formula, symmetry, case, method, remark, result
(101) face of alpha-cristobalite SiO2 carrying 4.9 hydroxyls per square nanometre as single silanols, -, "C atom (in C6H18N3Zr; bonded to 3 H and C; one of 2 alike) of the adsorbed product of the step O-Zr(NEtMe)3* + NH3 → O-Zr(NH2)(NEtMe)2* + HNEtMe (earlier: Zr(NEtMe)4 binds at O-H and loses NEtMe as HNEtMe), adsorbed at an areal density of 0.61/nm²", PBEsol ΔSCF on r2SCAN+rVV10 geometries, not checked against measurements; the product may have lower forms, ΔBE(C 1s) relative to the C bonded to 3 H and C in gaseous tetrakis(ethylmethylamino)zirconium -0.29 eV
clean W(110) surface, -, "C atom (bonded to 3 H and C; one of 4 alike) of intact adsorbed Si(OEt)4, adsorbed at an areal density of 0.88/nm²", PBEsol ΔSCF on r2SCAN+rVV10 geometries, "not checked against measurements; partly dissociated, with a bond stretched by over 18%; at best metastable, as a reacted form is lower", "core-level C 1s binding-energy shift (relative to C bonded to 3 H and C in gaseous Si(OEt)4, after adding the adsorbate-free surface's work function) -0.48 eV"
SiO2 on 4H-SiC(1-100), -, C atom (bonded to 1 H at 1.10 Å and 3 Si at 1.86 to 1.87 Å; bonded to the added H; 1.1 Å into the 4H-SiC from the interface) at interstitial H (charge 0; spin moment 1 μB; 0.1 Å into the 4H-SiC from the interface) in a stack, r2SCAN ΔSCF on HSE06 geometries, atoms' shifts narrowly missed their lab check; one small model of the interface; the mean of any spin-split line, C 1s XPS chemical shift from the mean binding energy in the defect-free 4H-SiC interior 0.13 eV
hydroxylated (-111) facet of m-HfO2 bearing 2.3 terminal and 2.3 bridging OH groups plus 2.3 adsorbed H2O per nm², -, "C atom (in C5H5Mg; bonded to H, 2 C and Mg; one of 5 alike) of the adsorbed product of the step O-H* + MgCp2 → O-Mg(C5H5)* + CpH, adsorbed at an areal density of 0.76/nm²", r2SCAN ΔSCF on r2SCAN+rVV10 geometries, not checked against measurements; the product may have lower forms, "C 1s BE shift from Cp2Mg vapor (reference atom: C bonded to H, 2 C and Mg) -1.12 eV; initial-state part of the C 1s binding-energy shift relative to C bonded to H, 2 C and Mg in gas-phase MgCp2 -0.15 eV; screening contribution to the C 1s CLS with respect to C bonded to H, 2 C and Mg in MgCp2(g) -0.97 eV"
clean CoSi2(111) surface with Si–Co–Si trilayer termination, -, "C atom (bonded to 3 H and N; one of 4 alike) of intact adsorbed SiMe2(NMe2)2, adsorbed at an areal density of 0.91/nm²", RPBE ΔSCF on r2SCAN+rVV10 geometries, not checked against measurements; the hole is probably overscreened in this small cell, "E_B(C 1s) + Φ(adsorbate-free surface) − E_B(C 1s, C bonded to 3 H and N in SiMe2(NMe2)2 gas) -0.03 eV"
bare Ru(0001), -, "C atom (bonded to H and 2 C, and to Ru of the surface; one of 4 alike) of intact adsorbed RuCp2, coverage 0.99 per nm²", PBEsol ΔSCF on r2SCAN+rVV10 geometries, "not checked against measurements; partly dissociated, with a bond stretched by over 18%", "C 1s core-level shift relative to C bonded to H, 2 C and Ru in gas-phase RuCp2 (adsorbate-free surface's work function added) -0.80 eV"
clean (100)-oriented TiN surface, -, "C atom (in C9H24N3Zr; bonded to 2 H, N and C; C-N 1.47 Å, C-C 1.52 Å) of the adsorbed product of the step Zr(NEtMe)4 → Zr(NEtMe)3* + NEtMe*, adsorbed at an areal density of 0.86/nm²", r2SCAN ΔSCF on r2SCAN+rVV10 geometries, not checked against measurements; the product may have lower forms; the hole is probably overscreened in this small cell, "core-level C 1s binding-energy shift (relative to C bonded to 2 H, N and C in gaseous Zr(NEtMe)4, after adding the adsorbate-free surface's work function) -1.19 eV; final-state (screening) part of the C 1s shift (relative to C bonded to 2 H, N and C in gaseous Zr(NEtMe)4, after adding the adsorbate-free surface's work function) -2.10 eV"
4H-SiC, P6_3mc, "N_C–Sc_Si, 4H polytype, charge 0, on the C site with 4 Si at 1.88 to 1.90 Å and the Si site with 4 C at 1.88 to 1.89 Å, atom: C with 3 Si at 1.83 Å and 1 Sc at 2.10 Å, 2.1 Å from the defect", PBEsol ΔSCF on r2SCAN geometries, such values missed their lab check, C 1s XPS chemical shift vs. the equivalent site in the defect-free crystal -0.93 eV; C 1s BE shift referenced to the mean over C sites in the pristine host -0.95 eV
bare Cu2O(111), -, "C atom (in C4H10AlO; bonded to H, O and 2 C) of reacted AlMe2(OiPr) (split into C4H10AlO (on Cu and O) and CH3 (on O)), coverage 0.81 per nm²", PBEsol ΔSCF on r2SCAN+rVV10 geometries, "not checked against measurements; another termination may be more stable; the surface is metastable, as it has a lower form; includes a rearrangement of the slab; other products may be lower", "C 1s core-level shift with respect to C bound to H, O and 2 C in gas-phase dimethylaluminum isopropoxide -0.15 eV"
F–Si(100)(2×1) with one Si–F bond per dimer atom, -, "C atom (in C2H4; bonded to 2 H and C, and to Si of the surface; one of 2 alike) of reacted C2H4 (inserted into a surface Si-Si bond), adsorbed at an areal density of 0.85/nm²", HSE06 ΔSCF on r2SCAN+rVV10 geometries, not checked against measurements; other products may be lower, C 1s core-electron binding energy shift (ΔCEBE) relative to C bound to 2 H and C in an isolated C2H4 molecule -0.33 eV
clean Pt(111) surface, -, "C atom (in C2H5; bonded to 2 H and C, and to Pt of the surface; one of 2 alike) of reacted AlEt3 (split into C2H5Al (on Pt) and 2 × C2H5 (on Pt)), adsorbed at an areal density of 0.94/nm²", RPBE ΔSCF on r2SCAN+rVV10 geometries, not checked against measurements; other products may be lower, "core-level C 1s binding-energy shift (relative to C bonded to 2 H, C and Al in gaseous AlEt3, after adding the adsorbate-free surface's work function) -0.49 eV"
"clean, distorted cubic TaN(100) surface", -, "C atom (bonded to 3 H and C) of intact adsorbed BuSH, adsorbed at an areal density of 0.65/nm²", r2SCAN ΔSCF on r2SCAN+rVV10 geometries, "not checked against measurements; the thin slab distorts; the surface is metastable, as it has a lower form; the slab is probably too thin, so it may be 0.4 eV off; the hole is probably overscreened in this small cell", "core-level C 1s binding-energy shift (relative to C bonded to 3 H and C in gaseous BuSH, after adding the adsorbate-free surface's work function) -1.38 eV; final-state (screening) part of the C 1s shift (relative to C bonded to 3 H and C in gaseous BuSH, after adding the adsorbate-free surface's work function) -1.94 eV"